Simulation summary

When a (100) slab of monoclinic AgNiZn₄ (space group C2/m) (17.2 Å film) is calculated with OFR2 (remark: doubtful: it includes the strain energy of another functional's geometry), the surface energy per unit area is 0.96 J/m².
We ran DFT-HSE06 on a (110) slab of tetragonal AlPd₂Zr₃ (space group P4/mmm) (8.5 Å film) (remark: doubtful: it includes the strain energy of another functional's geometry) and found that its surface energy per unit area is 1.61 J/m².
When a (010) slab of monoclinic Ba₂CI₂N₂ (space group C2/m) (11.9 Å film) is calculated with DFT-PBEsol, the surface energy per unit area is 0.27 J/m².
When the (100) surface of LaNiAgSi2 (space group P4/nmm) (4.2 Å film) is calculated with DFT-r2SCAN, the surface energy per unit area is 1.35 J/m².